{"formula": "freestanding (110)-oriented tetragonal ZrO2 (P42/nmc) thin film with a thickness of 6 cation layers", "case": "reference cell for hkl: 3.6 × 3.6 × 5.2 Å, adsorbate loading per face: 1 HCl per 26 Å²", "xc": "one-shot HSE06 on r2SCAN+rVV10 orbitals and geometries", "remark": "not checked against measurements; the film left that phase as it relaxed, and what it became depends on the search; sensitive to the arrangement of H; the k-mesh can miss a band edge", "VBM depth below the mean vacuum level of the two faces [eV]": 8.57, "electron affinity averaged over both surfaces [eV]": 3.57, "calculated electronic band gap (counting any surface states) [eV]": 5.00}
{"formula": "unsupported 6-cation-layer HfO2 (010) slab cleaved from the monoclinic P21/c phase", "case": "p(1×2) cell, clean slab", "xc": "r2SCAN+rVV10", "remark": "not checked against measurements; the k-mesh can miss a band edge", "VBM depth below the mean vacuum level of the two faces [eV]": 8.35, "electron affinity averaged over both surfaces [eV]": 3.96, "calculated electronic band gap (counting any surface states) [eV]": 4.39}
{"formula": "freestanding (100)-oriented nonpolar Pbcn Hf0.5Zr0.5O2 thin film with a thickness of 6 cation layers", "case": "Miller indices referred to a 4.9 × 5.7 × 5.2 Å cell, alternating Hf and Zr planes, 2 H2O adsorbed per 30 Å² cell on each surface", "xc": "r2SCAN+rVV10", "remark": "the same calculation in HSE06 missed its lab check; sensitive to the arrangement of H; the k-mesh can miss a band edge", "ionization energy from the bulk VBM averaged over both surfaces [eV]": 7.50}